Task: estimate the r2SCAN result for Si with an amorphous TixZr1−xO2 (x = 0.9) overlayer (remark: a learned potential made the glass; this method failed its lab check).
Answer: dielectric layer mass density 3.494 g/cm^3 and gate dielectric optical permittivity ε_opt 4.691

Task: estimate the r2SCAN result for 4H-SiC with an amorphous Al0.8Si0.2O0.36N0.83 overlayer (remark: a learned potential made the glass).
Answer: dielectric layer mass density 3.029 g/cm^3 and gate dielectric optical permittivity ε_opt 3.804

Task: estimate the r2SCAN result for GaN with an amorphous Ti0.9Zn0.1O1.9 overlayer (remark: a learned potential made the glass).
Answer: dielectric layer mass density 3.415 g/cm^3 and gate dielectric optical permittivity ε_opt 4.506

Task: estimate the r2SCAN result for Si with an amorphous TiO1.22N0.52 overlayer (remark: a learned potential made the glass; this method failed its lab check).
Answer: dielectric layer mass density 3.604 g/cm^3 and gate dielectric optical permittivity ε_opt 6.176

Task: estimate the r2SCAN result for amorphous Al0.9Hf0.1O1.55 on GaN (remark: a learned potential made the glass).
Answer: dielectric layer mass density 3.883 g/cm^3 and gate dielectric optical permittivity ε_opt 2.891

Task: estimate the r2SCAN result for GaAs with an amorphous Al0.8Sc0.2O1.5 overlayer (remark: a learned potential made the glass; this method failed its lab check).
Answer: dielectric layer mass density 3.161 g/cm^3 and gate dielectric optical permittivity ε_opt 3.013

Q: What does r2SCAN give for GaN with an amorphous Al0.8Y0.2O1.5 overlayer (remark: a learned potential made the glass)?
A: The dielectric layer mass density is 3.554 g/cm^3 and the gate dielectric optical permittivity ε_opt is 2.969.

Task: estimate the r2SCAN result for SiGe with an amorphous Al2Sr2O5 overlayer (remark: a learned potential made the glass; this method failed its lab check).
Answer: dielectric layer mass density 3.651 g/cm^3 and gate dielectric optical permittivity ε_opt 2.819

Task: estimate the r2SCAN result for amorphous Ti1O1.71N0.19 on SiGe3 (remark: a learned potential made the glass; this method failed its lab check).
Answer: dielectric layer mass density 3.338 g/cm^3 and gate dielectric optical permittivity ε_opt 4.990

Task: estimate the r2SCAN result for GaAs with an amorphous Al0.8Si0.2O1.37N0.15 overlayer (remark: a learned potential made the glass; this method failed its lab check).
Answer: dielectric layer mass density 2.799 g/cm^3 and gate dielectric optical permittivity ε_opt 2.702

Q: What does r2SCAN give for SiGe with an amorphous Ca0.8Ge0.2O1.2 overlayer (remark: a learned potential made the glass; this method failed its lab check)?
A: The dielectric layer mass density is 3.182 g/cm^3 and the gate dielectric optical permittivity ε_opt is 3.059.

Q: What does r2SCAN give for SiGe with an amorphous Al2O3 overlayer (remark: a learned potential made the glass; this method failed its lab check)?
A: The dielectric layer mass density is 3.015 g/cm^3 and the gate dielectric optical permittivity ε_opt is 2.713.

Task: estimate the r2SCAN result for GaN with an amorphous Al0.8La0.2O1.5 overlayer (remark: a learned potential made the glass).
Answer: dielectric layer mass density 3.713 g/cm^3 and gate dielectric optical permittivity ε_opt 2.930

Q: What does r2SCAN give for 1L-MoS2 with an amorphous Al0.8Ca0.2O1.02N0.25 overlayer (remark: a learned potential made the glass; this method failed its lab check)?
A: The dielectric layer mass density is 2.916 g/cm^3 and the gate dielectric optical permittivity ε_opt is 3.057.

Q: What does r2SCAN give for Ga2AsP with an amorphous Ti0.9Dy0.1O1.95 overlayer (remark: a learned potential made the glass; this method failed its lab check)?
A: The dielectric layer mass density is 3.939 g/cm^3 and the gate dielectric optical permittivity ε_opt is 4.611.

Task: estimate the r2SCAN result for amorphous Ba2Sc2O5 on SiGe3 (remark: a learned potential made the glass; this method failed its lab check).
Answer: dielectric layer mass density 4.424 g/cm^3 and gate dielectric optical permittivity ε_opt 3.556

Task: estimate the r2SCAN result for GaSb with an amorphous Al0.9Ba0.1O1.45 overlayer (remark: a learned potential made the glass; this method failed its lab check).
Answer: dielectric layer mass density 3.140 g/cm^3 and gate dielectric optical permittivity ε_opt 2.626

Task: estimate the r2SCAN result for amorphous Al0.9Ga0.1O1.5 on InAlAs2 (remark: a learned potential made the glass; this method failed its lab check).
Answer: dielectric layer mass density 3.172 g/cm^3 and gate dielectric optical permittivity ε_opt 2.747

Task: estimate the r2SCAN result for 4H-SiC with an amorphous Al0.9Hf0.1O1.55 overlayer (remark: a learned potential made the glass).
Answer: dielectric layer mass density 3.883 g/cm^3 and gate dielectric optical permittivity ε_opt 2.891

Task: estimate the r2SCAN result for InGaAs2 with an amorphous Ti0.8Al0.2O1.9 overlayer (remark: a learned potential made the glass; this method failed its lab check).
Answer: dielectric layer mass density 3.165 g/cm^3 and gate dielectric optical permittivity ε_opt 4.156

Q: What does r2SCAN give for 1L-MoS2 with an amorphous TixZr1−xO2 (x = 0.9) overlayer (remark: a learned potential made the glass; this method failed its lab check)?
A: The dielectric layer mass density is 3.494 g/cm^3 and the gate dielectric optical permittivity ε_opt is 4.691.

Q: What does r2SCAN give for InAs with an amorphous TiO2 overlayer (remark: a learned potential made the glass; this method failed its lab check)?
A: The dielectric layer mass density is 3.211 g/cm^3 and the gate dielectric optical permittivity ε_opt is 4.547.

Task: estimate the r2SCAN result for 4H-SiC with an amorphous Ti0.9Tb0.1O1.95 overlayer (remark: a learned potential made the glass).
Answer: dielectric layer mass density 3.767 g/cm^3 and gate dielectric optical permittivity ε_opt 4.445